Simulation summary

formula, symmetry, system, theory, remark, result
amorphous SiO2 with 4.1 OH per nm², -, "dimethylbis(methylcyclopentadienyl)hafnium adsorbed, 1.45 nm² cell", HSE06-D3(BJ)//r2SCAN+rVV10, not checked against measurements; one patch of a glass that a learned potential made; the slab has a lower form, "molecular adsorption energy, E(surface + molecule) − E(surface) − E(molecule) -1.22 eV"
wurtzite gallium(III) nitride, "P6₃mc, No. 186", "interstitial gold atom (Auᵢ), ground-state configuration in each charge state", hybrid DFT (HSE06), a charge isn't stable at this strain; not checked against measurements, "change in defect formation energy at +1.5% volumetric strain under hydrostatic deformation, charge state 0 -447 meV; change in defect formation energy at -2% biaxial strain in the (001) plane for charge state 0 1008 meV"
baddeleyite-type hafnium dioxide, -, "nitrogen–nitrogen defect pair (N_{O}–N_{O}), charge +2, spin 1, on the O site with 3 Hf at a mean 2.08 Å and the O site with 3 Hf at a mean 2.08 Å, about C1 symmetry, nucleus: Hf with 6 O at 2.03 to 2.27 Å and 1 N at 2.33 Å, 3.11 Å from the atom with the most spin, mean of 2 alike", DD-PBE0 on HSE06 geometries, -, N↑ − N↓ in the atom's Voronoi cell 0.038 electrons
the gas-phase dissociative electron attachment e⁻ + Mg(OEt)2 → Mg(OEt)⁻ + OEt, -, -, ωB97M-V//ωB97X-D3(BJ), not checked against measurements; a structure keeps a stray imaginary mode, thermochemical reaction threshold ΔE(0 K) 2.74 eV
gaseous HfCp2Br⁺, -, "singlet, cation of: bromobis(cyclopentadienyl)hafnium", ωB97X-D3(BJ), -, Hirshfeld atomic charge of Hf 0.68 e; net Hirshfeld charge per cyclopentadienyl (Cp) ligand 0.23 e; Hirshfeld atomic charge of Br -0.14 e
amorphous In2O3, -, "O atom (bonded to 4 In; 3.99 Å from the defect) at an O vacancy holding one H (charge +1; as H on metal; the missing O was bonded to 3 In; nearest metals In at 2.2 Å, In at 2.2 Å, In at 2.3 Å, In at 3.8 Å and In at 3.8 Å)", DFT (r2SCAN), such values missed their lab check; a learned potential made the glass, electric quadrupole coupling constant C_Q of the O-17 nucleus 2.41 MHz; electric-field-gradient (EFG) asymmetry η 0.24
monolayer SnSe in the SnS structure, -, "at +4% biaxial strain, in a form with the polar displacement turned along the zigzag axis, on the polar form's lattice", DFT (r2SCAN), not checked against measurements, relative energy E_rel with the polar configuration as reference 227.30 meV per 4-atom cell
a-TiO₂ (4.1 OH/nm²), -, "reaction Hf(NO3)4 → Hf(NO3)3* + NO3*, supercell area of 1.46 nm²", HSE06-D3(BJ)//r2SCAN+rVV10, not checked against measurements; one patch of a glass that a learned potential made, "ΔE, separated reactants → adsorbed products, annealed surface -1.63 eV"
porous carbon-doped oxide (SiCOH) with a methyl-to-silicon ratio of 2:3 (Si₂₇C₁₈O₄₅H₅₄ supercell), -, "one CH4 molecule, transition state with closest guest–host pair H···O at 2.29 Å, in one cell's bottleneck centred 2.39 Å from the nearest atom of the glass without the guest", r2SCAN+rVV10, "the glass is a bond-switching model; a lower path may be missing; the top is approximate, as no saddle converged", total Bader charge of the molecule -0.01 e; max. bond length (molecule) 1.093 Å; maximum atomic displacement of the glass 1.25 Å; strain energy E_strain of the host glass 0.03 eV
H-terminated Si₀.₅Ge₀.₅(100)-(2×1) (one H per dimer atom), -, "band of the Ge-H stretch of GeH bonded to Ge and two Si (one mode per cell) at the reacting site before the step Si-H* + Hf(NMe2)4 → Si-Hf(NMe2)3* + HNMe2, simulation cell of 1.2 nm²", r2SCAN+rVV10, one random arrangement of the alloy, band position (harmonic approximation) 2067 1/cm; anharmonic frequency (Morse estimate) 1986 1/cm; ω_harm (D in place of H) 1471 1/cm
a free-standing (111) film of 5 cation layers cut from monoclinic (P21/c) ZrO2, -, with 1 HF taken up on each face per 49 Å² cell, one-shot HSE06 on r2SCAN+rVV10 orbitals and geometries, not checked against measurements; sensitive to the arrangement of H, "ionization energy shift with respect to the bare film (referenced to the bulk band edge, average of both faces) 0.45 eV"
Rh_5 on fully CH₃-terminated Si(111) (one CH₃ on each top Si atom), -, "lowest-energy structure found, unreacted with the surface", rev-vdW-DF2, the same calculation in r2SCAN+rVV10 missed its lab check; may include a change of the surface itself; an atom lies within the surface; includes the cost of raising sunken adatoms to the surface; rests on an intact structure that is metastable against reacting with the surface, ΔE for detaching one adatom to infinite separation on the surface -0.01 eV
InGaZnO₄ (amorphous), -, "Zn atom (bonded to 5 O; 2.72 Å from the defect) at interstitial H (charge +1; as a hydroxyl; nearest metals Ga at 2.4 Å, Ga at 2.5 Å, Zn at 2.7 Å, Ga at 3.0 Å and Ga at 3.1 Å)", LAK on r2SCAN geometries, such values missed their lab check; a learned potential made the glass, ⁶⁷Zn NQCC (C_Q) 11.7 MHz
isolated system of one neutral lithium atom and one neutral neon atom, -, "stationary Ne atom bombarded by Li at the stated lab energy, classical treatment, repulsive wall only, lowest state found", scalar-relativistic r2SCAN, not checked against measurements, −(1/N)(dE/dx)_n at E = 134 eV 59.9 eV Å²; −(1/N)(dE/dx)_n at E = 403 eV 71.7 eV Å²; −(1/N)(dE/dx)_n at E = 1344 eV 77.0 eV Å²; −(1/N)(dE/dx)_n at E = 4032 eV 69.8 eV Å²
"loss of one Cl atom from adsorbed AlClI₂ to the surface, forming AlI₂* and Cl*, on Al-terminated CuAl₂(001) (θ phase)", -, -, harmonic transition-state theory on r2SCAN+rVV10//rev-vdW-DF2, the same calculation in rev-vdW-DF2 missed its lab check on barriers, base-10 logarithm of the forward reaction rate constant in s⁻¹ at 200 °C 8.5; base-10 logarithm of the forward reaction rate constant in s⁻¹ at 300 °C 9.2; base-10 logarithm of the forward reaction rate constant in s⁻¹ at 400 °C 9.7; base-10 logarithm of the per-site reverse rate constant in s⁻¹ at 300 °C and unit coverages 8.9; log10 of the reaction probability per gas-surface collision at 300 °C 0.0
"initially bare Cu(111), after adsorbing 13.7 I per nm²", -, "removal of one surface atom as CuI(g), 0.66 nm² cell", rev-vdW-DF2//r2SCAN+rVV10, "not checked against measurements; a rebuilt layer, which a real surface needn't reach; an upper bound; r2SCAN+rVV10's magnetism here may be an artefact", "ΔE_rem (minimum over sites found, any ligands supplied by the surface) 3.02 eV"
the gas-phase reaction cyclo[CH2CH2CH2CH2CH2CH2CHCH] → cyclo[CH2CH2CH2CH2CHCHCHCH] + H2, -, -, r2SCAN-D4//PBE0-D3(BJ), the same calculation in ωB97M-V missed its lab check on main-group barriers, enthalpy of activation at 298 K for a single step 237.0 kJ mol⁻¹
Cu adatom on free-standing monolayer h-BN, -, -, dielectric-dependent range-separated hybrid r2SCAN, such values missed their lab check, trap level Et − Ev (+1/0) 2.61 eV; ε(+1/0) vs. vacuum -5.24 eV; trap level Et − Ev (0/-1) 6.05 eV; ε(0/-1) vs. vacuum -1.79 eV
formation of [Zn(C₃H₁₀N₂)(H₂O)₄]²⁺ from [Zn(H₂O)₆]²⁺ and C₃H₁₀N₂ with release of 2 H₂O in aqueous solution, -, "ligand, in any protonation state: 1,3-diaminopropane", r2SCAN-D4/SMD//B3LYP-D4 with no outer waters, the same calculation in ωB97M-V/SMD missed its lab check; the method's mean absolute error on like measurements is 8.8 log units, base-10 logarithm of the binding constant K at 25 °C 10.7
isolated system of one neutral palladium atom and one neutral hafnium atom, -, for the lowest-energy unrestricted determinant found, scalar-relativistic r2SCAN, -, S² expectation value at an internuclear distance of 0.8 Å 2.02; S² expectation value at an internuclear distance of 0.9 Å 2.04; S² expectation value at an internuclear distance of 1 Å 2.02; S² expectation value at an internuclear distance of 1.1 Å 2.04; S² expectation value at an internuclear distance of 1.2 Å 2.16; S² expectation value at an internuclear distance of 1.3 Å 2.01
cuprite (dicopper oxide), -, interstitial cobalt atom (Coᵢ), r2SCAN with HSE06 band edges, a lower state may be missing; a further charge may be stable, upper limit of the stable charge-state range 1 e; lower limit of the stable charge states 0.00 e
amorphous In-Ga-Zn oxide (In:Ga:Zn = 4:1:1), -, "O atom (bonded to 2 In and 2 Zn; 3.40 Å from the defect) at an O vacancy (charge 0; the missing O was bonded to 3 In and 1 Ga; nearest metals Ga at 1.5 Å, In at 1.8 Å, In at 2.3 Å, In at 2.8 Å and In at 3.8 Å)", HSE06 on r2SCAN geometries, such values missed their lab check; a learned potential made the glass, electric quadrupole coupling constant C_Q of the O-17 nucleus 2.57 MHz
aqueous cleavage of the Ge-O bond of Ge(OH)3-OSi(OH)3 (a cluster model of SiGe's oxide) by H2O2 (keeping its O-O bond), -, "1 M etchant, 3 more waters treated explicitly, associative channel", PBE0-D3(BJ)/SMD//B3LYP-D4, this method missed its lab check, free energy of the product complex with respect to the isolated reactants at 25 °C 31.2 kJ mol⁻¹
elementary step SiH₂SiH₂_ad → 2 SiH₂_ad on Si-terminated TaSi₂(101̄2), -, -, harmonic transition-state theory on rev-vdW-DF2, this method missed its lab check on barriers; an adsorbate has partly split, base-10 logarithm of the forward reaction rate constant in s⁻¹ at 200 °C 9.8; base-10 logarithm of the forward reaction rate constant in s⁻¹ at 300 °C 10.3; base-10 logarithm of the forward reaction rate constant in s⁻¹ at 400 °C 10.6